Sn$_5$Ge$_5$Si$_2$ (Pm, monoclinic), Bi$_\text{Ge}$ defect (next to 1 Ge and 3 Sn), 1/10 substitution by GGA-PBEsol => D(E) averaged from about 0.4 eV below to about 0.4 eV above E$_F$ 0.175 states/eV per atom
Zr$_2$Sb (I4/mmm, tetragonal) by r²SCAN => D(E) averaged from about 0.4 eV below to about 0.4 eV above E$_F$ 0.642 states/eV per atom
Sc2ZrAlC (P4/mmm), P substituting for C, 1 in 6 by r²SCAN => D(E) averaged from about 0.4 eV below to about 0.4 eV above E$_F$ 0.412 states/eV per atom
HfSnTe4 (P3m1), Al substituting for Sn, 1 in 4 by r2SCAN+D3(BJ) => D(E) averaged from about 0.4 eV below to about 0.4 eV above E$_F$ 0.314 states/eV per atom
niobium ditelluride (P6$_3$/mmc, hexagonal) by r2SCAN+D3(BJ) => D(E) averaged from about 0.4 eV below to about 0.4 eV above E$_F$ 0.637 states/eV per atom
Sr2CaInN (P4/mmm), Pb substituting for Sr, 1 in 16 by vdW-DF2 => D(E) averaged from about 0.4 eV below to about 0.4 eV above E$_F$ 0.816 states/eV per atom
CdCu2O3 (P2/m) by r²SCAN => D(E) averaged from about 0.4 eV below to about 0.4 eV above E$_F$ 0.299 states/eV per atom
ZrRhZnIn (F$\bar{4}$3m, cubic), W$_\text{Zr}$ defect, 1/8 substitution by HSEsol => D(E) averaged from about 0.4 eV below to about 0.4 eV above E$_F$ 0.186 states/eV per atom
PdAu6Sn (P-6m2), Sb substituting for Sn, 1 in 6 by r2SCAN+rVV10 => D(E) averaged from about 0.4 eV below to about 0.4 eV above E$_F$ 0.308 states/eV per atom
ZnAl5S8 (F-43m), P substituting for S (next to 3 Al and 1 Zn), 1 in 32 by LDA => D(E) averaged from about 0.4 eV below to about 0.4 eV above E$_F$ 0.146 states/eV per atom
ScZrTe (P4/nmm, tetragonal), W$_\text{Sc}$ defect, 1/8 substitution by HISS => D(E) averaged from about 0.4 eV below to about 0.4 eV above E$_F$ 0.500 states/eV per atom
HfZrCS (P-6m2) by LDA => D(E) averaged from about 0.4 eV below to about 0.4 eV above E$_F$ 0.222 states/eV per atom
Ta$_3$Ti$_2$C$_5$ (R$\bar{3}$m, rhombohedral), neutral V$_\text{C}$ defect (next to 3 Ta and 3 Ti), 40-atom host supercell by r2SCAN+SOC => D(E) averaged from about 0.4 eV below to about 0.4 eV above E$_F$ 0.278 states/eV per atom
Ti$_2$Hf$_2$MoC$_5$ (R$\bar{3}$m, rhombohedral), vanadium on the Hf site, 1/8 substitution by r²SCAN => D(E) averaged from about 0.4 eV below to about 0.4 eV above E$_F$ 0.245 states/eV per atom
ordered Ba$_{0.5}$Sr$_{0.5}$Zn (P4/mmm, tetragonal), neutral V$_\text{Ba}$ defect, 32-atom host supercell by r²SCAN => D(E) averaged from about 0.4 eV below to about 0.4 eV above E$_F$ 0.817 states/eV per atom
Zr3PtN (Cmcm), neutral Zr vacancy (14-fold site), 30-atom cell by r²SCAN => D(E) averaged from about 0.4 eV below to about 0.4 eV above E$_F$ 0.618 states/eV per atom
Ca$_2$Mg$_3$Ga (R$\bar{3}$m, rhombohedral) by GGA-PBEsol => D(E) averaged from about 0.4 eV below to about 0.4 eV above E$_F$ 0.621 states/eV per atom
Ca$_9$In$_4$ (I4/m, tetragonal) by LDA => D(E) averaged from about 0.4 eV below to about 0.4 eV above E$_F$ 0.847 states/eV per atom
Ti$_5$Al$_2$CN$_2$ (R$\bar{3}$m, rhombohedral), Zr$_\text{Ti}$ defect (next to 6 N), 1/20 substitution by vdW-DF2 => D(E) averaged from about 0.4 eV below to about 0.4 eV above E$_F$ 0.468 states/eV per atom
Nb$_3$WMn$_8$ (P3m1, trigonal), Fe$_\text{Mn}$ defect (site 2 of 4), 1/24 substitution by GGA-PBEsol => D(E) averaged from about 0.4 eV below to about 0.4 eV above E$_F$ 1.392 states/eV per atom, near-E$_F$ spin polarization -1.03 %, total spin magnetic moment of the cell 0.116 μ_B, largest atomic spin magnetic moment 0.618 μ_B
Pt2CuZn (P4/mmm), Li substituting for Cu, 1 in 8 by r2SCAN+D3(BJ)-ATM+SOC => D(E) averaged from about 0.4 eV below to about 0.4 eV above E$_F$ 0.472 states/eV per atom
Ba3Mg2Al7 (C2/m), Li substituting for Mg, 1 in 6 by HSE06 => D(E) averaged from about 0.4 eV below to about 0.4 eV above E$_F$ 0.376 states/eV per atom
Cd$_3$SnSe$_4$ (P4/mmm, tetragonal) by r²SCAN => D(E) averaged from about 0.4 eV below to about 0.4 eV above E$_F$ 0.135 states/eV per atom
Zr2Si (I4/mcm), V substituting for Zr, 1 in 16 by MGGAC => D(E) averaged from about 0.4 eV below to about 0.4 eV above E$_F$ 0.478 states/eV per atom